{"formula": "FeAlO₂(OH)₂", "sg": "Cc", "xc": "r2SCAN+U", "formation energy [eV/atom]": -2.0}
{"formula": "LaCoAlCmO₆", "sg": "R3", "xc": "r2SCAN meta-GGA", "density [g/cm³]": 8.76, "energy above competing phases [meV/atom]": 13, "cohesive energy [eV/atom]": 6.32}
{"formula": "FeBe", "sg": "P6₃/mmc", "xc": "DFT (PBE)", "volume [Å³/atom]": 9}
{"formula": "BeTiF₄", "sg": "I4₁/a", "xc": "r2SCAN+U", "density [g/cm³]": 3.71, "energy above competing phases [meV/atom]": 86}